Calculated properties

PBEsol predicts that Rb3Cl2Br (space group #164) (on the lattice of K3Cl2Br) has a calculated E_gap of 4.81 eV.